HSE06 run on HfO2 [Pca21], F on O's site next to Y on Hf's site, in its lowest form at each charge (remark: the supercell may bias an open shell's anisotropy; not checked against measurements) finished: CTL (+1/0) referenced to the valence band edge, cell volume changed hydrostatically by -1.5% = 0.427 eV, CTL (+1/0) referenced to the valence band edge, cell volume changed hydrostatically by +1.5% = 0.457 eV, defect level E(+1/0) − E_v, (001) biaxial strain of -2% = 0.427 eV, defect level E(+1/0) − E_v, (001) biaxial strain of +2% = 0.448 eV, ε(+1/0) − E_VBM under [100] uniaxial stress at -1% strain = 0.460 eV, ε(+1/0) − E_VBM under [100] uniaxial stress at +1% strain = 0.428 eV